{"compound": "a-InGaZnO4 (cooling rate 270 K/ps)", "system": "O atom (neighbours Ga at 1.87 Å (which has 4 O), Ga at 2.04 Å (5 O), Zn at 2.24 Å (5 O), In at 2.25 Å (6 O), Zn at 2.48 Å (3 O); 3.72 Å from the defect) at an O vacancy (charge 0; the missing O was bonded to 1 In and 2 Zn; nearest metals Zn at 1.4 Å, In at 1.7 Å, Zn at 1.8 Å, In at 3.2 Å and Zn at 3.5 Å), broadening width 1 eV, energies corrected to reproduce the experimental peak in ZnO", "method": "r²SCAN with half a core hole", "remark": "such values missed their lab check; a learned potential made the glass; the structure isn't a minimum in HSE06", "O K-edge absorption threshold (taken at a cross-section of 0.25 Mb) [eV]": 532.10, "O K-edge absorption centroid position in the 528–548 eV window [eV]": 538.77, "O K-edge XAS peak position (1st of 2 peaks) [eV]": 534.7, "E_peak (O K-edge XAS, 2nd of 2 peaks) [eV]": 538.9}